| compound | symmetry | theory | remark | average altermagnetic spin splitting (HSE06) [eV] |
|---|---|---|---|---|
| Fe2AuF3 (iron gold fluoride) | Imm2 | a study of an altermagnet's splitting in HSE06 (with r2SCAN+U's k-mesh correction) | - | 0.026 |
| RbCuMnF6 (rubidium copper manganese fluoride) | P-1 | a test of r2SCAN's magnetic order (no splitting calculated) | - | 0.000 |
| Rb3TaMn2As4 (rubidium tantalum manganese arsenide) | Cm | a study of an altermagnet's splitting in HSE06 (with r2SCAN+rVV10's k-mesh correction) | - | 0.383 |
| MgMnS2 | Pnnm | a study of an altermagnet's splitting in HSE06 (with r2SCAN's k-mesh correction) | from a coarse k-mesh | 0.123 |
| Na4IrO4 (sodium iridium oxide) | I4/m | a test of r2SCAN's magnetic order (no splitting calculated) | - | 0.000 |
| TaMoO4 (tantalum molybdenum oxide) | P-421m | a test of r2SCAN+U's magnetic order (no splitting calculated) | - | 0.000 |
| Mn2WO5 | I41/amd | a test of r2SCAN+U's magnetic order (no splitting calculated) | - | 0.000 |
| MnPd2F6 (manganese palladium fluoride) | P42/mnm | a study of an altermagnet's splitting in HSE06 (with r2SCAN+U's k-mesh correction) | - | 0.032 |
| Ti2ClF5 | Amm2 | a test of r2SCAN+rVV10's magnetic order (no splitting calculated) | - | 0.000 |
| NaMnO2 | I41/a | a study of an altermagnet's splitting in HSE06 (with r2SCAN's k-mesh correction) | from a coarse k-mesh | 0.160 |
| BaNiO2 | Fdd2 | a study of an altermagnet's splitting in HSE06 (with r2SCAN+U's k-mesh correction) | - | 0.071 |
| FeSbO4 | I41md | a study of an altermagnet's splitting in HSE06 (with r2SCAN's k-mesh correction) | - | 0.168 |